Simulation summary

[PBEsol ΔSCF on r2SCAN+rVV10 geometries] half-monolayer (2×1) phase of O in triply coordinated sites on Mo(110), C atom (bonded to 2 H and C, and to 2 Mo of the surface) of intact adsorbed C2H4, surface concentration Γ = 0.89 nm⁻² (remark: not checked against measurements; a bond of the surface opens): C 1s core-level shift relative to C bonded to 2 H and one C in gas-phase C2H4 after adding the work function of the adsorbate-free surface = -1.88 eV
[HSE06 ΔSCF on r2SCAN+rVV10 geometries] a-Al2O3 (7.2 OH/nm²), C atom (bonded to 3 H and C; one of 2 alike) of intact adsorbed SiH3(NEt2), surface concentration Γ = 0.90 nm⁻² (remark: not checked against measurements; one small patch, and a learned potential made the glass; the surface is metastable, as it has a lower form): core-level C 1s binding-energy shift (relative to C bonded to 3 H and C in gaseous SiH3(NEt2)) = -0.27 eV
[r2SCAN ΔSCF on r2SCAN+rVV10 geometries] pristine Cu(111), C atom (bonded to 3 H and Al; one of 2 alike) of intact adsorbed AlHMe2, surface concentration Γ = 1.14 nm⁻² (remark: not checked against measurements): core-level C 1s binding-energy shift (relative to C bonded to 3 H and Al in gaseous AlHMe2, after adding the adsorbate-free surface's work function) = -1.95 eV, initial-state part of the C 1s shift (relative to C bonded to 3 H and Al in gaseous AlHMe2, after adding the adsorbate-free surface's work function) = 0.36 eV, final-state (screening) part of the C 1s shift (relative to C bonded to 3 H and Al in gaseous AlHMe2, after adding the adsorbate-free surface's work function) = -2.31 eV
[PBEsol ΔSCF on r2SCAN+rVV10 geometries] clean Si-Co-Si trilayer-terminated CoSi2(111), C atom (bonded to 2 H, N and C; one of 2 alike) of intact adsorbed SiH3(NEt2), surface concentration Γ = 0.91 nm⁻² (remark: not checked against measurements; at best metastable, as a reacted form is lower): core-level C 1s binding-energy shift (relative to C bonded to 2 H, N and C in gaseous SiH3(NEt2), after adding the adsorbate-free surface's work function) = -0.52 eV
[RPBE ΔSCF on r2SCAN+rVV10 geometries] bare Ru(0001), C atom (bonded to H and 2 C; one of 2 alike) of intact adsorbed Mo(C6H6)2, coverage 0.99 per nm² (remark: not checked against measurements; partly dissociated, with a bond stretched by over 18%; at best metastable, as a reacted form is lower): core-level C 1s binding-energy shift (relative to C bonded to H, 2 C and Mo in gaseous Mo(C6H6)2, after adding the adsorbate-free surface's work function) = -0.73 eV
[r2SCAN ΔSCF on r2SCAN+rVV10 geometries] hydroxylated wz-ZnO(0001) (5.6 μ-OH nm⁻²), C atom (in C2H5S; bonded to 2 H, C and S) of the adsorbed product of the step OH* + EtSH → SEt* + H2O, surface concentration Γ = 0.92 nm⁻² (remark: not checked against measurements; the slab has an unscreened polarization field; the product may have lower forms): core-level C 1s binding-energy shift (relative to C bonded to 2 H, C and S in gaseous EtSH) = -2.67 eV, initial-state part of the C 1s shift (relative to C bonded to 2 H, C and S in gaseous EtSH) = -1.00 eV, final-state (screening) part of the C 1s shift (relative to C bonded to 2 H, C and S in gaseous EtSH) = -1.67 eV
[PBEsol ΔSCF on r2SCAN+rVV10 geometries] OH-terminated α-cristobalite SiO2(101) bearing 4.9 single Si–OH groups per square nanometer, C atom (bonded to 3 H and C; 1.6 Å above the adsorbate-free surface's top heavy atom; one of 2 alike) of intact adsorbed GaEt3, surface concentration Γ = 0.61 nm⁻² (remark: not checked against measurements): C 1s core-level shift with respect to C bound to 3 H and one C in gas-phase triethylgallium = -0.98 eV
[RPBE ΔSCF on r2SCAN+rVV10 geometries] clean RuAl(110) slab, C atom (bonded to 2 H and C, and to 2 Ru of the surface) of intact adsorbed C2H4, surface concentration Γ = 1.00 nm⁻² (remark: not checked against measurements): C 1s core-level shift relative to C bonded to 2 H and one C in gas-phase C2H4 after adding the work function of the adsorbate-free surface = -1.74 eV
[r2SCAN ΔSCF on r2SCAN+rVV10 geometries] clean AlN(10-10) slab, C atom (in C2H6N; bonded to 3 H and N; one of 2 alike) of the adsorbed product of the step SiMe3(NMe2) → SiMe3* + NMe2*, surface concentration Γ = 1.08 nm⁻² (remark: not checked against measurements; the product may have lower forms): shift in carbon 1s binding energy from its value for C bonded to 3 H and one N in N,N-dimethyltrimethylsilylamine vapour = -1.18 eV, ΔBE_initial(C 1s) vs. C bonded to 3 H and N in SiMe3(NMe2)(g) = 0.19 eV, final-state (relaxation) part of the C 1s binding-energy shift vs C bound to 3 H and one N in gaseous (dimethylamino)trimethylsilane = -1.37 eV
[r2SCAN ΔSCF on r2SCAN+rVV10 geometries] hydroxylated monoclinic HfO2(-111), with 2.3 terminal OH and 2.3 bridging OH per nm², C atom (in C5H7O2; bonded to 3 H and C; one of 2 alike) of reacted acetylacetone (enol) (split into C5H7O2 (on Hf) and H (on O)), coverage 0.76 per nm² (remark: not checked against measurements; other products may be lower): C 1s binding energy shift relative to C bonded to 3 H and C in gas-phase Hacac (1.50 Å from its heavy neighbor) = -0.52 eV, initial-state part of the C 1s shift (relative to C bonded to 3 H and C in gaseous Hacac, 1.50 Å from its heavy neighbour) = 0.58 eV, final-state (screening) part of the C 1s shift (relative to C bonded to 3 H and C in gaseous Hacac, 1.50 Å from its heavy neighbour) = -1.10 eV
[HSE06 ΔSCF on r2SCAN+rVV10 geometries] clean amorphous InGaZnO4 surface, C atom (bonded to 3 H and C; 0.9 Å above the adsorbate-free surface's top heavy atom) of intact adsorbed Si(OEt)4, surface concentration Γ = 0.86 nm⁻² (remark: not checked against measurements; one small patch, and a learned potential made the glass; at best metastable, as a reacted form is lower): core-level C 1s binding-energy shift (relative to C bonded to 3 H and C in gaseous Si(OEt)4) = 0.43 eV
[PBEsol ΔSCF on r2SCAN+rVV10 geometries] bare (010) surface of NiSi (space group Pnma, b < a and b < c), C atom (in CF2; bonded to 2 F, and to 2 Si of the surface) of reacted CF3 (split into CF2 (on Si) and F (on Si)), surface concentration Γ = 0.89 nm⁻² (remark: not checked against measurements; the thin slab distorts; the surface is metastable, as it has a lower form; other products may be lower): C 1s BE shift from C with 4 bonded H neighbors in CH4 vapor (WF of the adsorbate-free surface added) = 0.90 eV
[PBEsol ΔSCF on r2SCAN+rVV10 geometries] Si(100)-(2×1):F with F–Si–Si–F dimers, C atom (bonded to 3 H and N; one of 2 alike) of intact adsorbed HNMe2, surface concentration Γ = 0.85 nm⁻² (remark: not checked against measurements): core-level C 1s binding-energy shift (relative to C bonded to 3 H and N in gaseous HNMe2) = 0.28 eV
[RPBE ΔSCF on r2SCAN+rVV10 geometries] pristine Rh(111), C atom (in C6H18HfN3; bonded to 3 H and N; C-N 1.47 Å; one of 5 alike) of the adsorbed product of the step Hf(NMe2)4 → Hf(NMe2)3* + NMe2*, surface concentration Γ = 1.01 nm⁻² (remark: not checked against measurements; the product may have lower forms): work-function-corrected C 1s BE shift (adsorbate-free surface Φ added) relative to C bonded to 3 H and N in gas-phase TDMAHf = -0.62 eV
[RPBE ΔSCF on r2SCAN+rVV10 geometries] bare W(110), C atom (in CH3; bonded to 3 H, and to 3 W of the surface) of reacted AlMe2(OiPr) (split into C4H10AlO (on W) and CH3 (on W)), coverage 0.88 per nm² (remark: not checked against measurements; other products may be lower): ΔEB(C 1s) relative to C bonded to 3 H and Al in AlMe2(OiPr)(g), after adding the adsorbate-free surface's work function Φ = -0.38 eV
[PBEsol ΔSCF on r2SCAN geometries] diamond (carbon), Al(C)–H(i) center, charge 0, atom: C with 1 H at 1.10 Å, 3 C at 1.52 to 1.54 Å and 1 Al at 2.01 Å, 1.1 Å from the defect (remark: such values missed their lab check; it made C-H's shift too negative): C 1s binding energy shift with respect to the pristine bulk = -0.15 eV
[r2SCAN ΔSCF on r2SCAN+rVV10 geometries] ZrO2(-111) (monoclinic, hydroxylated, bridging OH at 4.5 nm⁻²), C atom (bonded to H and 2 O, and to O of the surface) of intact adsorbed HCOOH, surface concentration Γ = 0.75 nm⁻² (remark: not checked against measurements; at best metastable, as a reacted form is lower; a bond of the surface opens): ΔBE(C 1s) vs. C bonded to H and 2 O in HCOOH(g) = -2.05 eV, initial-state part of the C 1s shift (relative to C bonded to H and 2 O in gaseous HCOOH) = 0.30 eV, final-state (screening) part of the C 1s shift (relative to C bonded to H and 2 O in gaseous HCOOH) = -2.35 eV
[PBEsol ΔSCF on r2SCAN+rVV10 geometries] clean NiAl(110) slab, C atom (bonded to H and C, and to Al and 2 Ni of the surface; one of 2 alike) of intact adsorbed C2H2, surface concentration Γ = 1.08 nm⁻² (remark: not checked against measurements): C 1s XPS chemical shift with respect to C bonded to H and C in C2H2 gas, with the work function of the surface before adsorption added = -2.92 eV
[PBEsol ΔSCF on HSE06 geometries] 4H-SiC(11-20)/SiO2 interface structure, C atom (bonded to 1 O at 1.45 Å and 3 Si at 1.86 to 1.92 Å; 2.2 Å from the defect's centre; 0.7 Å into the 4H-SiC from the interface) at a Si dangling bond (backed by three C) with added F (charge 0; 0.2 Å into the 4H-SiC from the interface) in a stack (remark: atoms' shifts narrowly missed their lab check; one small model of the interface): XPS binding-energy shift of C 1s from the same atom's defect-free value = 0.04 eV, initial-state part of the defect-induced C 1s BE shift (same atom, with vs. without the defect) = 0.00 eV, contribution of final-state screening to the carbon 1s XPS shift compared with the same atom without the defect = 0.04 eV
[RPBE ΔSCF on r2SCAN+rVV10 geometries] bare TiN(100), C atom (bonded to 2 H, O and C) of intact adsorbed SiMe3(OEt), coverage 0.86 per nm² (remark: not checked against measurements; the hole is probably overscreened in this small cell): core-level C 1s binding-energy shift (relative to C bonded to 2 H, O and C in gaseous SiMe3(OEt), after adding the adsorbate-free surface's work function) = -1.46 eV
[PBEsol ΔSCF on r2SCAN+rVV10 geometries] β-Si3N4(0001) slab terminated by 6.0 NH2 and 6.0 NH per square nanometer of surface, C atom (in C6H18N3Zr; bonded to 3 H and N; one of 6 alike) of the adsorbed product of the step N-H* + Zr(NMe2)4 → N-Zr(NMe2)3* + HNMe2, surface concentration Γ = 0.67 nm⁻² (remark: not checked against measurements; the product may have lower forms): C 1s core-level shift relative to C bonded to 3 H and N in gas-phase Zr(NMe2)4 = -1.79 eV
[PBEsol ΔSCF on r2SCAN+rVV10 geometries] Ir(111) surface with a 1/4 ML (2×2) oxygen overlayer in fcc hollow sites, C atom (bonded to 3 H and N; C-N 1.46 Å) of intact adsorbed SiMe3(NMe2), surface concentration Γ = 0.98 nm⁻² (remark: not checked against measurements; at best metastable, as a reacted form is lower): C 1s core-level shift vs. C bound to 3 H and N in gas-phase DMATMS after adding the work function of the adsorbate-free surface = -0.12 eV
[RPBE ΔSCF on r2SCAN+rVV10 geometries] pristine Ta(110), C atom (in C2H3O; bonded to O and C, and to 3 Ta of the surface) of reacted acetic acid (split into C2H3O (on Ta) and OH (on Ta)), surface concentration Γ = 0.81 nm⁻² (remark: not checked against measurements; other products may be lower): C 1s core-level shift relative to C bonded to 2 O and one C in gas-phase AcOH after adding the work function of the adsorbate-free surface = -5.61 eV